DFT results

HSE06 hybrid DFT predicts that In2GaN2As in P3m1, #156 (+3% shear deformation between [1-100] and [11-20]) has a density of states within about 0.2 eV of the Fermi energy of 0.055 states/eV per atom, an elastic strain energy of 2.477 meV per atom and a τ of 1.510 GPa.
WC predicts that Nb4MoN5 in Amm2, #38 has a density of states within about 0.2 eV of the Fermi energy of 0.270 states/eV per atom.
r2SCAN meta-GGA gives TaZr2 in P6/mmm a density of states within about 0.2 eV of the Fermi energy of 1.178 states/eV per atom and a mean Fermi speed of 3.454 10⁵ m/s.
r2SCAN meta-GGA predicts that Cu4SnSb in P4/mmm, #123 (fixed Ag4SnSb cell) has a density of states within about 0.2 eV of the Fermi energy of 0.400 states/eV per atom.